First-principles data

PBEsol+DMFT gives C_O (3-fold site) in MgRh₂BiO₆ [R3] (substituted fraction x = 1/24) a largest persistent d-electron local moment in the paramagnet of 0.124 Bohr magnetons and a largest instantaneous d-shell moment m_inst of 1.354 Bohr magnetons.
r2SCAN meta-GGA gives a (100)-oriented surface of Y₂HfGa₂ [P4/mbm] (t_film = 10.9 Å) a work function φ of 3.11 eV.